First-principles data

a-B₂O₃–SiO₂–CaO (22.7 mol% B₂O₃, 39.3 mol% SiO₂, 38 mol% CaO) by r2SCAN+rVV10 (remark: a learned potential made the glass) -> density 2.561 g/cm³, Young's modulus 63.4 GPa, mean coordination of the cations 4.40, mean bond length 1.904 Å, formation energy -2.96 eV/atom
a-SiO₂–La₂O₃–TiO₂–B₂O₃ (66.7 mol% SiO₂, 18.2 mol% La₂O₃, 12.1 mol% TiO₂, 3 mol% B₂O₃) by r2SCAN with HSE06's shift (remark: a learned potential made the glass) -> theoretical Tauc gap 4.78 eV, refractive index at 633 nm 1.740
a-La₀.₅Si₀.₄₃Ta₀.₀₇O₀.₈₉N₀.₆ by a learned potential -> density 5.282 g/cm³, number density 67.74 atoms/nm³, mean coordination of the cations 5.616
a-B₀.₃₈Y₀.₃₄Si₀.₂₈O₁.₁₉N₀.₃ by r2SCAN+rVV10 (remark: a learned potential made the glass) -> density 3.586 g/cm³, Young's modulus 88.0 GPa, mean coordination of the cations 4.51, mean bond length 1.932 Å, formation energy -2.76 eV/atom
a-Nb₂O₅–La₂O₃–Al₂O₃ (50 mol% Nb₂O₅, 30 mol% La₂O₃, 20 mol% Al₂O₃) by r²SCAN (remark: a learned potential made the glass) -> static dielectric constant 20.3
a-ZnO–Ga₂O₃ (68.4 mol% ZnO, 31.6 mol% Ga₂O₃) by r²SCAN (remark: a learned potential made the glass) -> static dielectric constant 12.6
amorphous As18Se49S33 by r2SCAN+rVV10 (remark: a learned potential made the glass) -> density 3.642 g/cm³, Young's modulus 12.5 GPa, mean coordination 2.18, mean bond length 2.305 Å, formation energy 0.0413 eV/atom
a-Ga₂₈Ge₂₇Se₄₅ (at.%) by r2SCAN+rVV10 (remark: a learned potential made the glass) -> density 4.953 g/cm³, Young's modulus 49.5 GPa, mean coordination 3.37, mean bond length 2.470 Å, formation energy -0.332 eV/atom
a-B₁₉C₂₀H₄₅N₁₆ (ρ = 1.889 g/cm³) by r²SCAN (remark: a learned potential made the glass) -> static dielectric constant 5.32
amorphous Zn50Ge25W20Mg5 oxide by r²SCAN (remark: a learned potential made the glass) -> static dielectric constant 9.45
amorphous Si15Ga12Te73 by a learned potential -> density 4.886 g/cm³, number density 27.83 atoms/nm³, mean coordination 2.65
a-Ge₇Sb₃₅Se₅₈ (at.%) by r2SCAN+rVV10 (remark: a learned potential made the glass) -> density 5.040 g/cm³, Young's modulus 18.1 GPa, mean coordination 2.59, mean bond length 2.603 Å, formation energy -0.178 eV/atom
a-La₂O₃–Ta₂O₅–HfO₂ (61.3 mol% La₂O₃, 27.4 mol% Ta₂O₅, 11.3 mol% HfO₂) by r²SCAN (remark: a learned potential made the glass) -> static dielectric constant 22.9
amorphous H45C25Si20O10 at 2.290 g/cm³ by r2SCAN with HSE06's shift (remark: a learned potential made the glass; this method failed a lab check: refractive index) -> refractive index at 633 nm 1.980
amorphous Si52Al29Y19 oxide by r2SCAN with HSE06's shift (remark: a learned potential made the glass) -> theoretical Tauc gap 6.60 eV, refractive index at 633 nm 1.639
a-SiO₂–B₂O₃ (70.1 mol% SiO₂, 29.9 mol% B₂O₃) by r²SCAN (remark: a learned potential made the glass) -> static dielectric constant 3.60
amorphous Ge44As20Sb6Se30 by r2SCAN with HSE06's shift (remark: a learned potential made the glass; this method failed a lab check: Tauc gap, between like materials) -> theoretical Tauc gap 0.570 eV
a-Ta₂O₅–ZrO₂ (77 mol% Ta₂O₅, 23 mol% ZrO₂) by r2SCAN with HSE06's shift (remark: a learned potential made the glass) -> theoretical Tauc gap 4.72 eV, refractive index at 633 nm 2.112
amorphous Si55Al36Zr9 oxide by r2SCAN+rVV10 (remark: a learned potential made the glass) -> density 2.675 g/cm³, Young's modulus 80.1 GPa, mean coordination of the cations 4.24, mean bond length 1.736 Å, formation energy -3.06 eV/atom
amorphous Si73B27 oxynitride with 71% N by r2SCAN+rVV10 (remark: a learned potential made the glass) -> density 2.695 g/cm³, Young's modulus 185 GPa, mean coordination of the cations 3.73, mean bond length 1.653 Å, formation energy -1.46 eV/atom
a-Si₀.₅La₀.₃₅B₀.₁₅O₁.₀₇N₀.₄₆ by r²SCAN (remark: a learned potential made the glass) -> static dielectric constant 13.4
a-Ta₀.₃₇Si₀.₃₅La₀.₂₈O₁.₀₂N₀.₆₈ by HSE (remark: a learned potential made the glass) -> theoretical gap with tail states 3.58 eV
a-Sb₄₀Te₁₂S₄₈ (at.%) by r²SCAN (remark: a learned potential made the glass) -> static dielectric constant 27.9
a-TiO₂–SiO₂–Nb₂O₅ (87.2 mol% TiO₂, 10.3 mol% SiO₂, 2.6 mol% Nb₂O₅) by r2SCAN with HSE06's shift (remark: a learned potential made the glass) -> theoretical Tauc gap 3.91 eV, refractive index at 633 nm 2.341
a-SiO₂–Al₂O₃–ZnO (72.9 mol% SiO₂, 17.6 mol% Al₂O₃, 9.4 mol% ZnO) by r2SCAN+rVV10 (remark: a learned potential made the glass) -> density 2.568 g/cm³, Young's modulus 81.6 GPa, mean coordination of the cations 4.08, mean bond length 1.701 Å, formation energy -2.93 eV/atom
a-Si₂₄Te₇₆ (at.%) by r²SCAN (remark: a learned potential made the glass) -> static dielectric constant 13.4
a-Si₂₆Sb₅Te₅₁Se₁₈ (at.%) by r2SCAN+rVV10 (remark: a learned potential made the glass) -> density 4.383 g/cm³, Young's modulus 14.9 GPa, mean coordination 2.59, mean bond length 2.526 Å, formation energy -0.0871 eV/atom
a-Ge₃₆Te₁₄S₅₀ (at.%) by r2SCAN with HSE06's shift (remark: a learned potential made the glass; this method failed a lab check: Tauc gap, between like materials) -> theoretical Tauc gap 1.40 eV
a-SiO₂–Al₂O₃–P₂O₅–B₂O₃ (69.3 mol% SiO₂, 13.1 mol% Al₂O₃, 13.1 mol% P₂O₅, 4.6 mol% B₂O₃) by r2SCAN+rVV10 (remark: a learned potential made the glass) -> density 2.300 g/cm³, Young's modulus 61.4 GPa, mean coordination of the cations 3.96, mean bond length 1.618 Å, formation energy -2.83 eV/atom
a-Bi₂O₃–PbO–TeO₂ (46 mol% Bi₂O₃, 24.8 mol% PbO, 29.2 mol% TeO₂) by r2SCAN+rVV10 (remark: a learned potential made the glass) -> density 7.824 g/cm³, Young's modulus 35.7 GPa, mean coordination of the cations 4.80, mean bond length 2.255 Å, formation energy -1.25 eV/atom
amorphous Ge36Ga9Se55 by r2SCAN+rVV10 (remark: a learned potential made the glass) -> density 4.690 g/cm³, Young's modulus 27.3 GPa, mean coordination 2.99, mean bond length 2.478 Å, formation energy -0.249 eV/atom
a-Hf₀.₆₆Al₀.₁₉Si₀.₁₅O₀.₇₆N₀.₇₆ by r2SCAN with HSE06's shift (remark: a learned potential made the glass) -> theoretical Tauc gap 3.47 eV, refractive index at 633 nm 2.277